First-principles data

r2SCAN+rVV10 predicts that KZr2Se4 in P21/m has a magnetic moment per atom of 0.00 Bohr magnetons per atom.

r2SCAN+rVV10 predicts that cinnabar-type HgSe has a magnetic moment per atom of 0.00 Bohr magnetons per atom.

r2SCAN+rVV10 gives beta-PbO in Pbcm a magnetic moment per atom of 0.00 Bohr magnetons per atom.

r2SCANh gives Mg2ZnAs2 in P42mc a magnetic moment per atom of 0.00 Bohr magnetons per atom.

r2SCAN+rVV10 predicts that Ba3Pd2Te in Pmmn has a magnetic moment per atom of 0.00 Bohr magnetons per atom.

rev-vdW-DF2 predicts that Ba4AsO2 in R-3m has a magnetic moment per atom of 0.00 Bohr magnetons per atom.

r2SCAN predicts that TiRuGe in Pnma has a magnetic moment per atom of 0.00 Bohr magnetons per atom.

r2SCAN+rVV10 gives RbSn2As2 in R-3m a magnetic moment per atom of 0.00 Bohr magnetons per atom.

r2SCAN+rVV10 gives Li2Sr2AgAsTe2 in P63/mmc a magnetic moment per atom of 0.00 Bohr magnetons per atom.

r2SCAN+rVV10 predicts that Hf9PdZn3Pb in Amm2 has a magnetic moment per atom of 0.00 Bohr magnetons per atom.

r2SCAN predicts that CsLaRh4As4 in P4/mmm (remark: the magnetic order is undecided) has a magnetic moment per atom of 0.03 Bohr magnetons per atom.

r2SCAN+rVV10 predicts that Hf2Si3Se in Cmcm has a magnetic moment per atom of 0.00 Bohr magnetons per atom.